When In2Ga3Al3N8 (space group Pm) is calculated with DFT (r2SCAN) (remark: doubtful: it includes the strain energy of another functional's geometry), the heat of formation is -0.8 eV atom⁻¹.

We ran DFT (PBEsol) on TaWMo3P5 (space group P3m1) and found that its heat of formation is -0.7 eV atom⁻¹.

We ran PET-OMAD-S (machine-learned potential) on VTi2C2N (space group P-3m1) and found that its heat of formation is -1.2 eV atom⁻¹.

We ran DFT (r2SCAN) on TiRuO3 (space group R3c) and found that its heat of formation is -2.3 eV atom⁻¹.

When GaAl2Sb2As (space group Imm2) is calculated with MACE-MPA-0 (machine-learned potential), the heat of formation is -0.2 eV atom⁻¹.

We ran DFT (PBEsol) on TiNbCN (space group P3m1) (remark: doubtful: it includes the strain energy of another functional's geometry) and found that its heat of formation is -0.8 eV atom⁻¹.

We ran DFT (PBE) on Ho4CrAs9 (space group C2/m) and found that its heat of formation is -0.8 eV atom⁻¹.

We ran PET-MAD-S 1.6 (machine-learned potential) on CaAgAs (space group P6_3/mmc) and found that its heat of formation is -0.9 eV atom⁻¹.

When Cu2SSe (space group P-6m2) is calculated with r2SCAN+rVV10, the heat of formation is -0.1 eV atom⁻¹.

When MgZnSiO4 (space group Imma) is calculated with MACE-MPA-0 (machine-learned potential), the heat of formation is -2.5 eV atom⁻¹.

We ran MACE-MPA-0 (machine-learned potential) on MgGeO2 (space group Amm2) and found that its heat of formation is -1.9 eV atom⁻¹.

When Li4VH4 (space group I4/m) is calculated with DFT (PBE) (remark: not the ground state; doubtful: it includes the strain energy of another functional's geometry), the heat of formation is -0.2 eV atom⁻¹.

When Mn2AgAl (space group P4/mmm) (moments aligned ferromagnetically) is calculated with DFT (PBEsol), the heat of formation is 0.1 eV atom⁻¹.

We ran r2SCAN+D3(BJ) on LaLuS3 (space group C2/m) (remark: doubtful: it includes the strain energy of another functional's geometry) and found that its heat of formation is -2.4 eV atom⁻¹.

When AuCuIn (space group P6_3/mmc) is calculated with SevenNet-0 (machine-learned potential), the heat of formation is 0.0 eV atom⁻¹.

When HfZrSe4 (space group Cmmm) is calculated with SCAN, the heat of formation is -1.4 eV atom⁻¹.

We ran DFT (r2SCAN) on rhombohedral BaTiO3 (remark: doubtful: it includes the strain energy of another functional's geometry) and found that its heat of formation is -3.4 eV atom⁻¹. In the lab, BaTiO3 (P4mm) shows a formation enthalpy of -1659.8 kJ/mol (298 K).

We ran DFT (PBEsol) on GaAl2BN4 (space group Pmm2) and found that its heat of formation is -1.0 eV atom⁻¹.

When Fe5Co4Ni (space group P4/mmm) is calculated with DFT (PBEsol), the heat of formation is 0.0 eV atom⁻¹.

When Ru3Co2Ni (space group P-3m1) is calculated with PET-OMat-S (machine-learned potential), the heat of formation is 0.3 eV atom⁻¹.

When SnSi5Ge6 (space group Pmm2) is calculated with DFT (r2SCAN) (remark: doubtful: it includes the strain energy of another functional's geometry), the heat of formation is 0.0 eV atom⁻¹.

When Cu2OSe (space group P-4m2) is calculated with DFT (r2SCAN) (remark: doubtful: it includes the strain energy of another functional's geometry), the heat of formation is -0.4 eV atom⁻¹.

We ran DFT (PBEsol) on HfZrMo2O8 (space group C222) and found that its heat of formation is -2.7 eV atom⁻¹.

We ran DFT (PBE) on MoVSi2 (space group Cmmm) and found that its heat of formation is -0.2 eV atom⁻¹.

We ran r2SCAN+rVV10 on WVSi4 (space group P4/mmm) and found that its heat of formation is -0.4 eV atom⁻¹.

When paraelectric LiNbO3 (space group R-3c) is calculated with DFT (PBEsol), the heat of formation is -2.7 eV atom⁻¹. Experimentally, LiNbO3 (R3c) has a formation enthalpy of -1338 kJ/mol.

We ran SevenNet-0 (machine-learned potential) on Si3GeSn2 (space group Imm2) and found that its heat of formation is 0.1 eV atom⁻¹.

We ran DFT (r2SCAN) on InGaAlSb3 (space group P3m1) (remark: doubtful: it includes the strain energy of another functional's geometry) and found that its heat of formation is -0.2 eV atom⁻¹.

We ran PBE+D3(BJ) on In2GaNAs2 (space group P3m1) and found that its heat of formation is 0.2 eV atom⁻¹.

We ran AM05 on Hf3Co3GeSi2 (space group P-6) and found that its heat of formation is -0.8 eV atom⁻¹.

We ran SevenNet-l3i5 (machine-learned potential) on LiScF4 (space group R-3m) and found that its heat of formation is -3.6 eV atom⁻¹.

When SiGe (space group I-4m2) is calculated with PBEsol+SOC, the heat of formation is 0.2 eV atom⁻¹.